Computed values

formula; symmetry; case; method; remark; result; expt.
ZnAlSbSe; R3m; -; r2SCAN meta-GGA; -; "hole mass (harmonic mean over directions) 0.224 m_e; shear modulus (Hill average) 30.30 GPa; Young's modulus (Hill average) 77.03 GPa; elastic constant C11 99.60 GPa; elastic constant C12 34.24 GPa"; -
Mg4Pd3Cu; Fmmm, No. 69; -; r2SCAN meta-GGA; -; density of states within about 0.4 eV of the Fermi level 0.335 states/eV per atom; -
SiBr3 (hexabromodisilane); R-3, No. 148; -; HSE06+D3; -; "computed smallest direct gap 5.366 eV; shear modulus (Hill average) 2.48 GPa; Young's modulus (Hill average) 6.27 GPa; elastic constant C11 9.13 GPa; elastic constant C12 2.61 GPa; elastic constant C13 1.28 GPa"; -
Zr3Ti3C2N4; Pmm2, No. 25; -; PET-OMAD-S (machine-learned potential); -; energy of formation -1.6 eV per atom; -
Ba4SnCl10; I4/m; -; HSE06 hybrid DFT; -; computed band gap 5.1 eV; -
Mn3ZnGe2; P6/mmm, No. 191; fixed Mn3SnGe2 cell; PBEsol+SOC; -; "density of states within about 0.2 eV of the Fermi level 0.804 states/eV per atom; largest spin moment on one atom 2.267 μB; largest orbital moment on one atom, in size 0.012 μB"; -
Mo4CuPt2Ni; Amm2, No. 38; -; r2SCAN meta-GGA; -; computed band gap 0.0 eV; -
Pd2Zn3; P-3m1; -; BEEF-vdW; -; energy of formation -0.4 eV per atom; -
Mn2Co3Al; P-3m1; -; r2SCAN meta-GGA; -; net moment 1.3 μB per atom; -
AgBiS2 (silver bismuth disulfide); P4mm, No. 99; -; GAM; without LO-TO splitting; top optical phonon 312 cm⁻¹; -
MgIn2Se4 (magnesium indium selenide); P-42m, No. 111; -; PET-OMat-S (machine-learned potential); -; bulk modulus 29 GPa; -
GeSi6C3; R3m; at 1.5 GPa; r2SCAN+rVV10; doubtful: the cell's symmetry or starting geometry may have kept it from a lower structure; density of states within about 0.2 eV of the Fermi level 0.278 states/eV per atom; -
L12 trinickel aluminide; -; +1.6% uniaxial strain parallel to [111]; vdW-DF2; -; net moment 0.2 μB per atom; unstrained Ni3Al (L12, Pm-3m): saturation moment per atom = 0.0575 μB
C6H12As2O8; P-1, No. 2; -; MS1; -; computed band gap 2.5 eV; -
AuZn5Ga4; R-3m; -; SevenNet-l3i5 (machine-learned potential); without LO-TO splitting; top optical phonon 168 cm⁻¹; -
Ca8Co; Fm-3m, No. 225; -; HSE12s; -; computed band gap 0.0 eV; -
Sb7O5F11; C2, No. 5; -; DFT (PBEsol); -; "density 5.628 g/cm³; mean distance to the nearest neighbour 2.082 Å; lattice constant a 13.91 Å; lattice constant b 5.449 Å; lattice constant c 8.988 Å; β of the conventional cell 98.77 °"; -
Au4S3; I41/amd, No. 141; -; PET-OMat-S (machine-learned potential); -; volume 24 Å³ per atom; -
MnIr3Al2; P-3m1, No. 164; P = 15 GPa; PBEsol+SOC; -; net moment 0.7 μB per atom; -
CdZnGeSe4; I-4, No. 82; -; DFT (PBEsol); -; volume 25 Å³ per atom; -
Ca2MgO2I2; C2/m; -; r2SCAN meta-GGA; -; volume 23 Å³ per atom; -
BaPtHgGa2; I-4m2, No. 119; -; BLYP; -; density of states within about 0.2 eV of the Fermi level 0.449 states/eV per atom; -
VRh8; I4/mmm, No. 139; P = 3 GPa; HSE06 hybrid DFT; -; volume 13 Å³ per atom; -
V3In2; R-3m, No. 166; P = 2 GPa; MVS; -; density of states within about 0.2 eV of the Fermi level 0.787 states/eV per atom; -